[r²SCAN] IrAgZn6 [Pmm2]: distance between nearest zinc atoms = 2.54 Å, Ir–Zn nearest-neighbor distance = 2.63 Å, Ag–Zn nearest-neighbor distance = 2.69 Å
[r²SCAN] Nb6GaSn [Amm2]: distance between nearest niobium atoms = 2.78 Å, Nb–Ga nearest-neighbor distance = 2.79 Å, Nb–Sn nearest-neighbor distance = 2.83 Å
[r2SCAN+U] KPuSnCl6 [P4_2nm, No. 102]: Pu–Cl nearest-neighbor distance = 2.73 Å, Sn–Cl nearest-neighbor distance = 2.83 Å, K–Cl nearest-neighbor distance = 3.03 Å
[r2SCAN+U] NiZr4(PO4)6 [Pc, No. 7]: P–O nearest-neighbor distance = 1.51 Å, Ni–O nearest-neighbor distance = 1.97 Å, Zr–O nearest-neighbor distance = 1.99 Å
[r2SCAN+rVV10] CsNaZnS2 [C2/c, No. 15]: Zn–S nearest-neighbor distance = 2.35 Å, Na–S nearest-neighbor distance = 2.71 Å, Cs–Na nearest-neighbor distance = 3.50 Å
[r²SCAN] CeNiPH2 [P6_3/mmc, No. 194]: Ni–H nearest-neighbor distance = 1.57 Å, Ni–P nearest-neighbor distance = 2.32 Å, Ce–H nearest-neighbor distance = 2.38 Å
[r²SCAN] Cr2Co21B6 [Fm-3m, No. 225]: Co–B nearest-neighbor distance = 2.06 Å, distance between nearest cobalt atoms = 2.34 Å, Cr–Co nearest-neighbor distance = 2.36 Å
[r²SCAN] CaLaInSn [Pmmm, No. 47]: Ca–In nearest-neighbor distance = 3.40 Å, La–Sn nearest-neighbor distance = 3.40 Å
[r²SCAN] ThPa2Pu3P6 [C2/m]: Pa–P nearest-neighbor distance = 2.81 Å, Pu–P nearest-neighbor distance = 2.82 Å, Th–P nearest-neighbor distance = 2.89 Å
[r²SCAN] Ti2Co3Ni3 [Pmmm, No. 47]: distance between nearest cobalt atoms = 2.51 Å, Ti–Ni nearest-neighbor distance = 2.51 Å, distance between nearest nickel atoms = 2.52 Å
[r²SCAN] Cs2SO4 [Pnma]: S–O nearest-neighbor distance = 1.48 Å, Cs–O nearest-neighbor distance = 3.06 Å
[r²SCAN] CuAu8Si2 [Immm, No. 71]: Au–Si nearest-neighbor distance = 2.48 Å, Cu–Au nearest-neighbor distance = 2.80 Å
[r²SCAN] LaNi4Si [Cmmm, No. 65]: Ni–Si nearest-neighbor distance = 2.37 Å, La–Ni nearest-neighbor distance = 2.81 Å
[r²SCAN] Sr2Rh2As [C2/c, No. 15]: Rh–As nearest-neighbor distance = 2.48 Å, Sr–Rh nearest-neighbor distance = 3.08 Å
[r²SCAN] KGaH4 [Pnma, No. 62]: Ga–H nearest-neighbor distance = 1.58 Å, K–H nearest-neighbor distance = 2.75 Å
[r²SCAN] FeCm4OS6 [P6_3mc, No. 186]: dNN(Cm–O) = 2.30 Å, Fe–S nearest-neighbor distance = 2.46 Å, dNN(Cm–S) = 2.72 Å
[r²SCAN] CeNiH4 [P21/m]: Ni–H nearest-neighbor distance = 1.62 Å, Ce–H nearest-neighbor distance = 2.41 Å
[r²SCAN] Sc4IrPt5 [C2/m, No. 12]: Sc–Pt nearest-neighbor distance = 2.59 Å, Sc–Ir nearest-neighbor distance = 2.71 Å, Ir–Pt nearest-neighbor distance = 2.79 Å
[r2SCAN+U] Lu3Ni5O12 [Ia-3d, No. 230]: Ni–O nearest-neighbor distance = 1.84 Å, Lu–O nearest-neighbor distance = 2.29 Å
[r2SCAN+rVV10] BaLaIr [P-3m1, No. 164]: La–Ir nearest-neighbor distance = 2.80 Å, Ba–Ir nearest-neighbor distance = 3.28 Å
[r²SCAN] Mn2Pd6Au [Fmmm, No. 69]: Mn–Pd nearest-neighbor distance = 2.71 Å, Pd–Au nearest-neighbor distance = 2.75 Å
[r2SCAN+rVV10] Mg(H2SO4)2(HSO4)2 [P2_1/c, No. 14]: H–O nearest-neighbor distance = 1.00 Å, S–O nearest-neighbor distance = 1.44 Å, Mg–O nearest-neighbor distance = 2.02 Å
[r²SCAN] KF2 [C2]: distance between nearest fluorine atoms = 1.95 Å, K–F nearest-neighbor distance = 2.61 Å
[r²SCAN] ScMn4As2 [P4_2/mnm, No. 136]: Mn–As nearest-neighbor distance = 2.46 Å, Sc–As nearest-neighbor distance = 2.86 Å
[r2SCAN+rVV10] Y4SbAsTe2 [P2/m, No. 10]: Y–As nearest-neighbor distance = 2.89 Å, Y–Sb nearest-neighbor distance = 3.00 Å, Y–Te nearest-neighbor distance = 3.08 Å
[r2SCAN+U+rVV10] KAg2MoBr8 [P-1, No. 2]: Mo–Br nearest-neighbor distance = 2.55 Å, Ag–Br nearest-neighbor distance = 2.66 Å, K–Br nearest-neighbor distance = 3.19 Å
[r2SCAN+rVV10] C6H20Br2N2O2 [P-1, No. 2]: H–O nearest-neighbor distance = 0.98 Å, H–N nearest-neighbor distance = 1.06 Å, C–H nearest-neighbor distance = 1.09 Å, H–Br nearest-neighbor distance = 2.27 Å
[r2SCAN+rVV10] RbTl2NbO4 [Pmn2_1, No. 31]: Nb–O nearest-neighbor distance = 1.84 Å, Tl–O nearest-neighbor distance = 2.40 Å, Rb–O nearest-neighbor distance = 2.75 Å
[r²SCAN] Pd12CuSn3 [P4/mmm]: Pd–Cu nearest-neighbor distance = 2.71 Å, distance between nearest palladium atoms = 2.71 Å, Pd–Sn nearest-neighbor distance = 2.78 Å
[r2SCAN+U] BaMg30CrO32 [P4/mmm, No. 123]: Mg–O nearest-neighbor distance = 1.89 Å, Cr–O nearest-neighbor distance = 2.09 Å, Ba–O nearest-neighbor distance = 2.38 Å
[r²SCAN] VMnAs [Pnma, No. 62]: Mn–As nearest-neighbor distance = 2.43 Å, V–As nearest-neighbor distance = 2.61 Å
[r²SCAN] Ta5AuS [F-43m, No. 216]: Ta–S nearest-neighbor distance = 2.47 Å, Ta–Au nearest-neighbor distance = 2.75 Å, distance between nearest tantalum atoms = 2.83 Å